DFT results

InBa₂Te₄ (P2₁/m, no. 11), Te_In⁰ defect, 28-site supercell | HSE06 (remark: doubtful: the cells may differ in a second way, such as a distortion that only some of them made, so their differences needn't come from the stated change) | N(E) within ~0.4 eV of EF 0.106 states/eV per atom
Rh4Co (C2/m) | PBEsol | shortest interatomic contact 2.590 Å
Cr₂AgScO₈ (I-4m2, no. 119), Nb_Cr defect (site 2 of 2), 1/6 substitution | PBEsol+U | total magnetization of the cell 0.999 Bohr magnetons | largest single-site spin moment (m_max) 0.255 Bohr magnetons
NiPt₃Fe₈ (Pmmm, no. 47), V_Fe⁰ defect (site 4 of 5), 48-atom host supercell, chemical potentials taken from the elemental phases | r²SCAN | ΔEf 1.67 eV
Fe₄MnV₅ (P4/mmm, no. 123) | PBEsol | a-axis length 2.838 Å | c-axis lattice parameter 14.18 Å | D_calc 7.750 g/cc | average distance from each atom to its closest neighbor 2.454 Å | shortest interatomic contact 2.448 Å
Ni₂V₃ (I4/mmm, no. 139) | MACE-MPA-0 (machine-learned potential) | elastic stiffness constant C44 102.3 GPa | Voigt-Reuss-Hill Poisson ratio ν_VRH 0.385 | isotropic aggregate VP 5.542 km/s | vt (polycrystal) 2.393 km/s | elastic-constant Debye temperature TD 349.3 K
SrBaSeTe (R3m, no. 160), (11-20) surface plane, film 9.3 angstroms in thickness | HSE06 | calculated VBM–CBM gap 2.62 eV
Sr₃AsClBr₂ (P4/mmm, no. 123), S_Br defect, 1/8 substitution | MS0 (remark: doubtful) | total magnetization of the cell 0.487 Bohr magnetons | largest single-site spin moment (m_max) 0.045 Bohr magnetons
MgCdSeTe (R3m), Bi substituting for Cd, 1 in 16 | r²SCAN | a-axis length 4.425 Å | c-axis lattice parameter 21.98 Å | average nearest-neighbor distance at the 4-coordinate dopant site 3.003 Å | lattice volume change on a per-atom basis 0.855 %
Ca₂KCsSb₂ (P4mm, no. 99) | PBEsol | hole effective mass (harmonic mean over directions) 0.857 mₑ
SnZnCs₂Se₄ (I-42m, no. 121) | r²SCAN | formation energy per atom -1.00 eV/atom
WNb₂TaSe₈ (Pmm2, no. 25), V_Nb⁰ defect (site 1 of 2), 48-atom host supercell, chemical potentials taken from the elemental phases | rev-vdW-DF2 | ΔEf 4.30 eV